{"compound": "KBiRu2O6", "space_group": "Imm2", "method": "DFT (PBEsol)", "density of states within about 0.2 eV of the Fermi level [states/eV per atom]": 0.598, "spin polarisation near the Fermi level [%]": -17.49, "largest spin moment on one atom [μB]": 0.956}
{"compound": "Cs2Pt3S2Se2", "space_group": "Fmm2", "system": "under uniaxial strain of -3% in the [100] direction", "method": "SevenNet-l3i5 (machine-learned potential)", "lowest optical phonon at the zone centre (negative if imaginary) [cm⁻¹]": 36.37}